Simulation summary

Compound & Space group & Method & Permittivity at 633 nm (ε1) & Permittivity at 633 nm (ε2) \\
\hline
tetragonal Ti2MnGa & P4/mmm, No. 123 & r2SCAN & 17 & 26 \\
monoclinic TlCuPaS4 & P21/m, No. 11 & r2SCAN & 9.7 & 11 \\
orthorhombic La2InGa3 & Fmmm, No. 69 & r2SCAN & 3.5 & 14 \\
tetragonal Sr2Cu4AuGe3 & P-4m2, No. 115 & r2SCAN & -7.9 & 11 \\
rhombohedral Hf2Te3 & R-3, No. 148 & r²SCAN+rVV10 & 5.8 & 9.2 \\
cubic TaVMoFe & F-43m, No. 216 & r2SCAN & -0.61 & 30 \\
CaCu4Au8 & I4/mmm & r2SCAN & -12 & 9.5 \\
orthorhombic Pt5ZnAl2 & Cmmm, No. 65 & r2SCAN & 0.92 & 26 \\
ZrAuB & Cmcm & r2SCAN & 3.1 & 19 \\
monoclinic ZrTi4Ru & C2/m, No. 12 & r2SCAN & 3.9 & 28 \\
CoCu3Be4 & P4/mmm & r2SCAN & -15 & 13 \\
Zr2SbAs & R3m & r2SCAN & 5.7 & 21 \\
monoclinic Y2Ir2Al3 & C2/m, No. 12 & r2SCAN & -1.4 & 13 \\
orthorhombic CaLa3Ir2 & Ibam, No. 72 & r2SCAN & -0.86 & 11 \\
tetragonal Ta2VMo & P4/mmm, No. 123 & r2SCAN & -0.57 & 18 \\
HfTiSn & P-62m & r2SCAN & -4.5 & 15 \\
Ta4BS5 & C2/m & r2SCAN & 15 & 13 \\
Cu3Au8Zn2 & Cmmm & r2SCAN & -16 & 8.8 \\
CaNi6P4 & P-6m2 & r2SCAN & -0.57 & 14 \\
LaVB4 & P6/mmm & r2SCAN & -1.3 & 36 \\
NiPd4Zn5 & P4/mmm & r2SCAN & -5.4 & 11 \\
Cu7Ag & P-1 & r2SCAN & -10 & 7.6 \\
hexagonal BaLaPd8B2 & P6/mmm, No. 191 & r2SCAN & 3.8 & 21 \\
tetragonal Ti3S & I-4, No. 82 & r2SCAN & -0.40 & 25 \\